First-principles data

Task: estimate the G0W0@r2SCAN result for CdI2-type SnSe<sub>2</sub>.
Answer: electron energy at the onset of rapid impact ionization from G0W0 4.19 eV, computed G0W0 band gap used for the impact ionization rates 1.47 eV, G0W0 onset energy for rapid impact ionization by hot holes 2.5 eV and one-shot GW lifetime of electrons 15 eV above the bottom of the conduction band 0.61 fs
Experiment gives it a band gap of 1.0 eV (CdI2 type (C6), indirect).

Q: What does G0W0@r2SCAN give for Ge1 O4 Sn1 (Cmmm)?
A: The electron energy at the onset of rapid impact ionization from G0W0 is 13.29 eV, the computed G0W0 band gap used for the impact ionization rates is 3.60 eV, the G0W0 onset energy for rapid impact ionization by hot holes is 8.4 eV and the one-shot GW lifetime of electrons 15 eV above the bottom of the conduction band is 6.86 fs.